Q: What does r2SCAN+rVV10 give for monoclinic (P21/c) ZrO2 where Gd and Ge occupy 12.5% and 6.25% of the cation sites and compensating vacancies occupy 3.12% of the O sites (unstressed, disorder represented by a single Zr26Gd4Ge2O62 quasirandom cell) (remark: not checked against measurements; 4f levels left out)?
A: The calculated band gap Eg (counting any defect levels) is 3.91 eV.

Task: estimate the r²SCAN result for Li/Nb co-doped zinc-blende GaN (8.33% Li and 8.33% Nb, as fractions of cation sites) (unstressed, disorder represented by a single Ga40Li4Nb4N48 quasirandom cell) (remark: the same calculation in HSE06 missed its lab check).
Answer: calculated band gap Eg (counting any defect levels) 0.98 eV

Task: estimate the HSE06 on r2SCAN+rVV10 geometries result for wurtzite AlN with La on 16.7% of the cation sites, with the dopants confined to every second basal plane (stress-free, Al40La8N48 cell) (remark: this method missed its lab check).
Answer: calculated band gap Eg (counting any defect levels) 3.19 eV

Q: What does r2SCAN+rVV10 give for o-HfO2 (Pca2₁, polar) with 1.56% of O sites vacant and uncompensated (σ = 0, Hf32O63 supercell) (remark: not checked against measurements)?
A: The calculated band gap Eg (counting any defect levels) is 2.09 eV.